DFT results

DFT-r2SCAN gives the (101) surface plane of Ba5O4 (space group I4/m, tetragonal) an electron work function of 2.45 eV. DFT-HSE06 predicts that Tl2Cu2GeSe4 (space group Ibam, orthorhombic) has a calculated E_g^dir of 1.15 eV and a calculated band gap with SOC of 0.45 eV. DFT-r2SCAN predicts that Hf3Nb2B6 (space group Cmmm, orthorhombic) has a mass density of 10.31 g/cc, an E_hull (compound itself excluded from the hull) of 9 meV per atom, a cohesive energy of 7.17 eV/atom and a density of states at the Fermi energy of 0.25 per eV per atom. DFT-r2SCAN predicts that the (111) surface of Ag6ZnGa (space group P4/mmm) has a surface energy σ of 0.95 J m-2. a hydrogen-like model (on r2SCAN+rVV10's band mass) gives Li incorporated on the Cd sublattice in CdIn2SiAs4 (space group I-42m, tetragonal) (remark: a hydrogen-like estimate) an E_A − E_V of 0.02 eV and an energy separation between the deepest defect level and the nearest band edge of 0.02 eV. the study of adsorption in HSE06 (starting from r2SCAN's structures) predicts that the (100) surface plane of K2Ti4O9 (space group C2/m, monoclinic) (remark: at this coverage) has a ΔE_ads(OH) at the HSE06 level of 2.76 eV. r2SCAN+rVV10 gives the (001) surface plane of CuZn2AlSe4 (space group I-42m, tetragonal) a surface energy σ of 0.70 J m-2. DFT-r2SCAN gives MnPt7Sb2 (space group I4/mmm, tetragonal) a ΔE_f of -0.41 eV/atom. a calculation of Ce³⁺'s light (r2SCAN+U ΔSCF and a learned potential's force constants) predicts that Sr2SiS4 (space group P21/m) (site: Sr1) has a linewidth of each of the two Ce(III) emission sub-bands at 300 K of 230 meV. DFT-r2SCAN predicts that BaCu9Ge4 (space group I4/mcm) has a formation energy of the most stable exchange antisite pair of 0.66 eV. r2SCAN+rVV10 gives BiIn2S4 (space group Imma) a bulk modulus B_0 of 61 GPa. r2SCAN+rVV10 predicts that the (001) surface of CaB4 (space group P4/mbm) has an electron work function of 2.98 eV. r2SCAN+rVV10 gives ordered Mg0.2Zn0.8Te (space group I-4, tetragonal) a weighted surface energy of the Wulff shape of 0.44 J m-2, a percentage area of the main crystallographic form in the equilibrium habit of 65 %, a particle flatness (Wulff model) of 1, a crystal elongation from the Wulff construction of 1.01, a Wulff crystal sphericity of 0.91 and a ΔE_f (5 nm particle) of -0.517 eV/atom. HSE06 with spin-orbit coupling where it matters, averaged at 300 K, over all directions predicts that Cu2MgSiS4 (space group Pmn21, orthorhombic) has an average effective mass of holes with the HSE06 hybrid functional of 1.16 m0. RPBE gives Cu2InSe3 (space group Cc) (remark: −0.11 eV on another face) a RPBE-calculated hydrogen adsorption energy ΔE_H* of -0.50 eV. DFT-r2SCAN gives K3InP2 (space group Ibam) a formation energy of the most stable exchange antisite pair of 2.05 eV.